Within r2SCAN, AlB4NO6 (P63mc, No. 186) is found to have a density of 3.31 g/cm³ and an E_coh of 6.72 eV atom⁻¹.